When CaZn(SO4)2 [P-4n2] is calculated with r2SCAN+U ΔSCF, scaled to measurement, the estimated lowest 4f→5d absorption energy of Ce³⁺ is 4.11 eV.
We ran DFT-r2SCAN on the (11-1) surface of B3AsP2 [Cc, no. 9] (remark: may be polar) and found that its surface energy γ is 1.89 J m⁻².
When Ni3Ba2Rb2O9 [P-6m2, no. 187] is calculated with r2SCAN+U, the mass per unit volume is 4.48 g/cm³ and the decomposition energy (negative if stable) is 62 meV atom⁻¹.
When Zn3BN3 [P4/mmm] is calculated with DFT-r2SCAN, the magnetization M is 0.00 μB/atom.
When AcTeF [P63/mmc] is calculated with DFT-r2SCAN, the mass per unit volume is 7.77 g/cm³, the decomposition energy (negative if stable) is -21 meV atom⁻¹ and the E_coh is 5.37 eV atom⁻¹.
When AlGa6Zn2Ni9 [R-3, no. 148] (slab: large) is calculated with DFT-r2SCAN, the r²SCAN adsorption energy of H is -0.52 eV, the adsorption energy of CH3 calculated with the r²SCAN functional is 0.69 eV and the difference in adsorption energy (H minus CH3) at the r2SCAN level is -1.20 eV.
We ran DFT-r2SCAN on Be3PbO4 [Ama2, no. 40] and found that its formation enthalpy is -2.43 eV atom⁻¹.
We ran G₀W₀@r2SCAN on Se8O15 [C2, no. 5] and found that its theoretical minimum direct gap minus fundamental gap from G0W0, excluding exciton binding is 0.00 eV.
When the (101) surface of In2AgTiZr4 [I4/mcm, no. 140] is calculated with DFT-r2SCAN, the workfunction is 3.80 eV.
When the (110) surface of Mo3As [I-42m, no. 121] is calculated with DFT-r2SCAN, the workfunction is 3.99 eV.
When SnRhMg2SbO8 [C2, no. 5] is calculated with DFT-HSE06, the magnetization M is 0.00 μB/atom.
We ran DFT-HSE06 on OsSbP [P21/c] and found that its theoretical smallest direct band-gap energy E_g,dir is 1.35 eV, its theoretical SOC-corrected band gap is 1.05 eV, its mass per unit volume is 10.74 g/cm³ and its decomposition energy (negative if stable) is 80 meV atom⁻¹.
We ran DFT-r2SCAN on W4BaK3O12 [Im-3m, no. 229] and found that its theoretical band gap is 0.00 eV.
When NbTaK2O4 [Pmma, no. 51] is calculated with HSE06 with spin-orbit coupling, the difference between the direct and fundamental band gaps (HSE06+SOC) is 0.17 eV and the decrease in the HSE06 bandgap on including SOC is 0.01 eV.
We ran DFT-r2SCAN on a neutral Al vacancy in ordered AlAs0.0625P0.9375 [P2/m, no. 10] (Al-rich conditions) and found that its defect formation energy is 1.92 eV.
When tricalcium diphosphide [R-3c, no. 167] is calculated with DFT-r2SCAN, the bulk modulus K is 45 GPa.